DFT results

Ba2Nd7P6 in C2/m by r2SCAN+rVV10 (remark: 4f moments left out) -> maximum on-site magnetic moment 0.08 μB, magnetisation μ0M 0.00 T, spin polarization ratio at the Fermi energy (absolute value) 0.00 %, energy gain of the FM state over the most stable alternative spin configuration -34 meV per magnetic atom